Calculated properties

With scalar-relativistic MP2, we obtain for the isolated neutral Ru–Pb diatomic system (lowest state found, E(AB) − E(A) − E(B)) (remark: not checked against measurements; lacks spin-orbit coupling, which matters here; less sure, as one determinant describes the pair poorly; far from CCSD(T), as second order isn't enough) a pair potential V(r) at r = 2.2 Å of -4.016 eV. Calculations on antisite disorder in Al3Nb (I4/mmm) (D022 structure, long-range order parameter 0.00, where 1 is ordered and 0 random) with DFT-PBEsol (remark: a cell changed shape, which a film might not allow) yield a density of states at the Fermi level of 0.52 states/(eV atom) and an excess energy per atom over the defect-free crystal of 0.282 eV per atom. Calculations on gaseous Ta(OH) (name: hydroxotantalum) with r2SCAN-D4//ωB97X-D3(BJ) (remark: not checked against measurements; a ground state's spin is unsure) yield an adiabatic ionisation energy of 6.55 eV. With r2SCAN with semicore states, we obtain for an O atom (bonded to 3 In at 2.09 to 2.17 Å) in amorphous indium gallium zinc oxide with an atomic ratio of In:Ga:Zn = 4:1:1 (pristine, quenched model 4) (remark: such values missed their lab check; a learned potential made the glass) a C_Q (e²qQ/h) of ¹⁷O of -3.64 MHz. Calculations on gaseous RuBr2(CO) (name: dibromo(carbonyl)ruthenium) with ωB97X-D3(BJ) yield a ZPE correction of 0.271 eV, a lowest harmonic vibrational wavenumber of 39 cm⁻¹ and a highest harmonic frequency of 2167 cm⁻¹. With r2SCAN+rVV10, we obtain for the 180° domain wall on (010) in polar orthorhombic (Pca21) ZrO2 (with the tetragonal pattern kept and the polar layers in register, strained across the polar axis by +3% along a and 0% along b) (remark: not checked against measurements) a wall energy of 268.7 mJ/m², a rigid-wall hopping barrier for one step, O staying in its cation tetrahedron of 31.8 mJ/m², an E_crit for rigid DW motion (0 K, O remaining in its cation tetrahedron) of 2.1 MV/cm, a ΔP across the domain wall with O confined to its cation tetrahedron of 93.2 μC/cm² and a wall-normal expansion of 11 pm. With B3LYP-D4/C-PCM, we obtain for water-solvated Sc(OH)2(H2O)-OSc(OH)2(H2O) (before any attack on the bond shown by the dash, its lowest tautomer has a proton moved) a Sc–O(leaving group) distance of 2.069 Å. With HISS, we obtain for a-ZrO2/a-Al2O3 interface with a nearby oxygen vacancy (0.1 Å into the amorphous Al2O3 from interface 1, total charge 0, reaction: the O vacancy + H2 → 2 H on its cations) (remark: one path at one site in one model; the H2 is bound to the site; a doubtful saddle; no saddle lies above both ends; not checked against measurements) an E_TS − E_FS of 1.57 eV. With hybrid DFT (HSE06), we obtain for O-vacancy defect in a-In-Ga-Zn-O of metal composition In:Ga:Zn = 1:1:2 (atomic) (162-atom model no. 4) (remark: a learned potential made the glass; not checked against measurements; corrected for the glass's own relaxation) a long-range migration barrier from the lowest-energy site, charge state +2 of 1.08 eV. With CCSD(T)//PBE0-D3(BJ), we obtain for the gas-phase reaction In(dmp) → In + dmp (dmp: 3-dimethylaminopropyl) (remark: not checked against measurements; spin-orbit coupling is treated only roughly) a BDE at 298 K of 243.3 kJ mol⁻¹. With DFT-PBEsol, we obtain for randomly placed Al atoms on Cu sites in Cu (Fm-3m) (12.0 per 100 lattice sites) a root-mean-square displacement of atoms from their ideal lattice positions of 0.05 Å and a largest principal strain against the perfect crystal at equal volume (in any cell, uncertain by up to 2 points) of 0.7 %. Calculations on h-BN-like GaN with 8.33% Gd substitution on the cation sublattice, layers constrained to be planar (Ga44Gd4N48 SQS supercell, one configuration, coherent with wurtzite (0001) at -3% biaxial strain) with DFT (LDA) (remark: not checked against measurements) yield a total energy relative to the wurtzite-structure film of 600.5 meV per formula unit. With DFT (r2SCAN), we obtain for an In atom (neighbours O at 2.09, 2.11, 2.12, 2.15 and 2.17 Å; nearest metal In at 3.13 Å; 4.98 Å from the defect) at an O vacancy (charge +1; the missing O was bonded to 1 In and 2 Zn; nearest metals Zn at 1.8 Å, In at 2.0 Å, Zn at 2.3 Å, In at 3.1 Å and In at 3.6 Å) in non-crystalline In-Zn oxide of metal composition In:Zn = 5:1 (remark: a learned potential made the glass; it may ionize in a larger cell; this form is never the stable one in HSE06) a s-like net spin within the atom's PAW radius of 0.003 electrons, a p-projected spin density integrated over the atomic PAW sphere of 0.002 electrons and a d spin density integrated over the atom's PAW sphere of 0.001 electrons. With r2SCAN+rVV10, we obtain for r-TiO2 (rutile phase) ((111)-oriented film under -0.5% epitaxial strain, C2/m symmetry, axes of the ideal rutile cell, a ≤ b) (remark: this method missed its lab check; r2SCAN+rVV10 missed a lab check of how strain shifts anatase's soft mode; undoped rutile TiO2 comes out much too soft) a soft-mode frequency ω_s in the a direction of 110 cm⁻¹, a soft-mode frequency (E ∥ b) of 110 cm⁻¹, a soft TO mode frequency for E ∥ c of 87 cm⁻¹, a fractional soft-mode contribution to ε_ion along a of 0.43, a ratio of the soft-mode dielectric strength to the ionic permittivity along b of 0.43 and a fractional soft-mode contribution to ε_ion along c of 0.10. Calculations on an O atom (bonded to 1 In and 3 Zn at 1.93 to 2.27 Å) in non-crystalline In-Zn oxide of metal composition In:Zn = 1:2 (pristine, quenched model 2) with r2SCAN with semicore states (remark: such values missed their lab check; a learned potential made the glass) yield a C_Q (e²qQ/h) of ¹⁷O of 2.21 MHz. With RPBE-D3//r2SCAN+rVV10, we obtain for SiH3(NMe2) adsorbed on bare amorphous InGaZnO4 (undissociated, 0.86 molecules/nm²) (remark: not checked against measurements; one small patch, and a learned potential made the glass; at best metastable, as a reacted form is lower in r2SCAN+rVV10) an E_slab+ads − E_slab − E_ads,free of -1.78 eV.